Formula & Space group & System & Theory & Remark & Result & expt. \\
\hline
ordered Sn$_{0.25}$Si$_{0.75}$C & P$\bar{4}$3m, #215 & +0.8% strain applied along the [111] axis & DFT-LDA & - & m$_e$* 0.57 m_0 & - \\
Ca$_2$CrNiO$_5$ & Ima2, #46 & - & PBE+U & - & maximum atom-resolved spin moment 2.290 Bohr magnetons & - \\
Sr$_2$Pr$_2$Fe$_4$O$_{11}$ & Cmmm, #65 & - & PBE+U & - & V/N 12.8 Å^3/atom & - \\
Cu3Mg3P4 & P-43m & - & DFT (PBEsol) & - & theoretical density 3.680 g cm⁻³; average nearest-neighbor distance 2.397 Å; lattice constant a 5.592 Å; mean distance d$_{avg}$ of the 8 nearest atoms from the Mg site 2.682 Å & - \\
zirconium germanate (ZrGeO$_4$) & P2$_1$2$_1$2, #18 & - & DFT (PBEsol) & - & calculated minimum direct energy gap 2.798 eV & - \\
tiemannite (mercuric selenide) & - & P = 0.5 GPa & DFT (PBEsol) & - & calculated band-gap energy 0.00 eV & HgSe (F-43m) at ambient pressure: band gap = 0.0 eV (zero-gap material) \\
Sr$_2$HfPbO$_6$ & Fm$\bar{3}$m, #225 & P = 5 GPa & HSE03 & - & calculated band-gap energy 4.39 eV & - \\
Pb2RuNbO6 & P4/mmm & +1% biaxial strain in the (001) plane & DFT (PBE) & - & V/N 13.4 Å^3/atom & - \\
K2NiF4-type Sr$_2$ZrO$_4$ & - & - & r2SCAN meta-GGA & - & theoretical density 5.051 g cm⁻³; average nearest-neighbor distance 2.172 Å; lattice constant a 4.123 Å; c lattice constant 12.78 Å; mean distance d$_{avg}$ of the 6 nearest atoms from the Zr site 2.078 Å & - \\
Pt$_8$Bi$_2$Te & P4/mmm, #123 & P = 4.5 GPa & LDA (VWN) & - & average DOS within approximately ±0.4 eV of the Fermi level 0.420 states/eV per atom & - \\
ordered In0.25Ga0.25Sc0.5N & P3m1 & keeping the InGaAl2N4 lattice & PET-OMAD-S (machine-learned potential) & without LO-TO splitting & highest optical phonon frequency at Γ 785 cm-1 & - \\
ordered Hf$_{0.5}$Ti$_{0.5}$O$_2$ & I$\bar{4}$m2, #119 & +1% strain applied along the [001] axis & HSE06 hybrid DFT & - & calculated minimum direct energy gap 4.015 eV & - \\